Simulation summary

crystal, system, method, absolute value of the imaginary frequency [cm⁻¹], bond length d_Ir–I of the additional bond between the two reacting species [angstrom], Mayer bond order of the additional Ir–I bond between the two reactants, overall charge on the first reactant's atoms by Hirshfeld (stockholder) partitioning [e]
transition state of the gas-phase ligand exchange Ir(acac)(cod) + AlI3 → Ir(cod)I + Al(acac)I2, "singlet path, step 2 of 2; acac: acetylacetonate, cod: 1,5-cyclooctadiene", ωB97X-D3(BJ), 50, 2.94, 0.30, 0.05